DFT results

| compound | system | theory | remark | result |
|---|---|---|---|---|
| monoclinic zirconium(IV) oxide | interstitial N (Nᵢ), total spin moment of 0 μB in the -1 charge state and 1 μB in the -2 charge state | DD-r2SCAN | a lower electronic state was found; one charge is never the lowest (negative U); one vibration describes it poorly; from an extrapolated curve; such values missed their lab check | Huang-Rhys parameter for charge state -2, from the relaxed geometry of charge state -1 93 |
| amorphous indium gallium oxide with an atomic In:Ga ratio of 1:2 | Ga atom (bonded to 4 O; 3.83 Å from the defect) at an O vacancy (charge +2; the missing O was bonded to 3 Ga; nearest metals Ga at 2.0 Å, Ga at 2.1 Å, Ga at 2.2 Å, In at 3.2 Å and Ga at 3.7 Å) | DFT (r2SCAN) | not checked against measurements; a learned potential made the glass; includes a lasting rearrangement of the glass; without the cell's charged background, about 0.2 eV higher per unit of positive charge; with the core hole its sign may differ | initial-state ΔBE(Ga 1s) vs. the Ga mean in the defect-free film 0.62 eV; initial-state ΔBE(Ga 1s) vs. the same atom without the defect 0.76 eV |
| gas-phase ligand exchange between IrCl(CO)₃ and Si₂H₆ to form IrH(CO)₃ and SiH₃SiH₂Cl | - | transition-state theory with Eckart tunneling on ωB97M-V//ωB97X-D3(BJ) | not checked against measurements | base-10 logarithm of the high-pressure-limit probability of reaction per collision at 100 °C -10.2; base-10 logarithm of the high-pressure-limit probability of reaction per collision at 200 °C -9.3; base-10 logarithm of the high-pressure-limit probability of reaction per collision at 300 °C -8.7; base-10 logarithm of the high-pressure-limit probability of reaction per collision at 400 °C -8.2 |
| homogeneous gas-phase protolytic reaction between NbCl₅ and CH₃SH producing Nb(CH₃S)Cl₄ and HCl | - | r2SCAN-D4//ωB97X-D3(BJ) | the same calculation in ωB97M-V missed its lab check on transition metals' reaction enthalpies | enthalpy change from reactants to products at 298 K 10.6 kJ mol⁻¹ |